DFT results

AlN, (H_i–N_i) defect complex, charge state -2, Cs symmetry by r2SCAN meta-GGA → average distance between the defect H and its 2 neighbouring Al atoms in a supercell of 72 lattice sites sampled at a single k-point 1.755 Å, nitrogen–nitrogen bond distance in the defect centre (cell of 72 sites, Brillouin zone sampled at one point) 1.546 Å, net spin magnetic moment 0 Bohr magnetons